Sn$_{6}$SiO$_{8}$ (P6$_{3}$mc), -0.8% isotropic strain within the (0001) plane | DFT (PBEsol) | perpendicular strain ε$_{⊥}$ along the (0001) normal: 0.441 %
NbTaS$_{2}$Se$_{2}$ (P3m1), +3% isotropic strain within the (0001) plane | PBE+D3(BJ) | perpendicular strain ε$_{⊥}$ along the (0001) normal: -1.693 %
Fe4GeSi3 (R3), +3% biaxial strain in the (0001) plane | DFT (PBE) | perpendicular strain ε$_{⊥}$ along the (0001) normal: -1.834 %
α-silicon nitride, -1.2% isotropic strain within the (0001) plane | DFT (PBE) | perpendicular strain ε$_{⊥}$ along the (0001) normal: 0.684 %
Sr2NCl (R-3m), -3% biaxial strain in the (0001) plane | DFT (PBE) | perpendicular strain ε$_{⊥}$ along the (0001) normal: 1.732 %
Sc$_{2}$In$_{2}$AlN$_{5}$ (R3m), +1.6% isotropic strain within the (0001) plane | DFT (PBEsol) | perpendicular strain ε$_{⊥}$ along the (0001) normal: -0.765 %
HfTi3NbN5 (R3m), -0.5% biaxial strain in the (0001) plane | DFT (PBE) | perpendicular strain ε$_{⊥}$ along the (0001) normal: 0.415 %
In2AlGaO6 (R3), +2.4% biaxial strain in the (0001) plane | DFT (PBE) | perpendicular strain ε$_{⊥}$ along the (0001) normal: -1.872 %
IrRhCu$_{6}$ (P$\bar{6}$m2), +2.4% isotropic strain within the (0001) plane | DFT (PBEsol) | perpendicular strain ε$_{⊥}$ along the (0001) normal: -1.831 %
ScGaN$_{2}$ (R$\bar{3}$m), +1% isotropic strain within the (0001) plane | DFT (PBE) | perpendicular strain ε$_{⊥}$ along the (0001) normal: -0.440 %
CoNi5O6 (P-3m1), +2.4% biaxial strain in the (0001) plane | DFT (PBEsol) | perpendicular strain ε$_{⊥}$ along the (0001) normal: -3.079 %
CuInO$_{2}$ (copper indium oxide) (P3m1), -1.5% isotropic strain within the (0001) plane | DFT (PBE) | perpendicular strain ε$_{⊥}$ along the (0001) normal: 1.692 %
Ti$_{8}$Al$_{4}$CN$_{3}$ (P$\bar{3}$m1), -1% isotropic strain within the (0001) plane | DFT (r2SCAN) | perpendicular strain ε$_{⊥}$ along the (0001) normal: 0.597 %
AlV (P$\bar{6}$m2), +1.5% isotropic strain within the (0001) plane | DFT (PBEsol) | perpendicular strain ε$_{⊥}$ along the (0001) normal: -0.601 %
In$_{2}$Ga$_{3}$YN$_{6}$ (P3m1), -0.75% isotropic strain within the (0001) plane | DFT (PBEsol) | perpendicular strain ε$_{⊥}$ along the (0001) normal: 0.509 %
rhombohedral antimony, +2% isotropic strain within the (0001) plane | DFT (PBE) | perpendicular strain ε$_{⊥}$ along the (0001) normal: -2.059 %
Al$_{7}$As$_{4}$Sb$_{3}$ (R3m), -0.5% isotropic strain within the (0001) plane | DFT (PBE) | perpendicular strain ε$_{⊥}$ along the (0001) normal: 0.244 %
Hf$_{2}$Zr$_{2}$CN$_{2}$ (R3m), -0.75% isotropic strain within the (0001) plane | DFT (PBEsol) | perpendicular strain ε$_{⊥}$ along the (0001) normal: 0.488 %
Cs$_{2}$O (cesium oxide) (R$\bar{3}$m), -3% isotropic strain within the (0001) plane | DFT (PBE) | perpendicular strain ε$_{⊥}$ along the (0001) normal: 2.049 %
InSc$_{2}$AlO$_{6}$ (R3), +0.5% isotropic strain within the (0001) plane | DFT (LDA) | perpendicular strain ε$_{⊥}$ along the (0001) normal: -0.456 %
Sn$_{2}$Re$_{2}$S$_{7}$Se (P3m1), +1% isotropic strain within the (0001) plane | PBE+D3(BJ) | perpendicular strain ε$_{⊥}$ along the (0001) normal: -0.385 %
Cd$_{4}$ZnS$_{3}$Se$_{2}$ (R3m), +2.4% isotropic strain within the (0001) plane | DFT (r2SCAN) | perpendicular strain ε$_{⊥}$ along the (0001) normal: -1.941 %
Al$_{2}$PSb (R3m), +2% isotropic strain within the (0001) plane | DFT (PBEsol) | perpendicular strain ε$_{⊥}$ along the (0001) normal: -1.057 %
RhCo$_{3}$Si$_{4}$ (R3), +1.6% isotropic strain within the (0001) plane | DFT (PBE) | perpendicular strain ε$_{⊥}$ along the (0001) normal: -1.196 %
Co2AgCu (R3m), +2% biaxial strain in the (0001) plane | DFT (PBEsol) | perpendicular strain ε$_{⊥}$ along the (0001) normal: -1.415 %
1T-TiS2 (P-3m1), +1% biaxial strain in the (0001) plane | r2SCAN+rVV10 | perpendicular strain ε$_{⊥}$ along the (0001) normal: -0.476 %
CaPt$_{2}$Al$_{9}$ (P6/mmm), +1% isotropic strain within the (0001) plane | DFT (PBE) | perpendicular strain ε$_{⊥}$ along the (0001) normal: -0.950 %
α-nickel(II) sulfide, +1% isotropic strain within the (0001) plane | DFT (PBEsol) | perpendicular strain ε$_{⊥}$ along the (0001) normal: -0.909 %
2H-chromium diselenide, +2% isotropic strain within the (0001) plane | rev-vdW-DF2 | perpendicular strain ε$_{⊥}$ along the (0001) normal: -1.079 %
hexagonal barium cobaltite, +1% isotropic strain within the (0001) plane | DFT (PBEsol) | perpendicular strain ε$_{⊥}$ along the (0001) normal: -0.260 %
Hg$_{4}$ZnSe$_{5}$ (R3m), +1% isotropic strain within the (0001) plane | DFT (PBEsol) | perpendicular strain ε$_{⊥}$ along the (0001) normal: -0.849 %
YGaN2 (P3m1), +1.2% biaxial strain in the (0001) plane | DFT (PBEsol) | perpendicular strain ε$_{⊥}$ along the (0001) normal: -1.464 %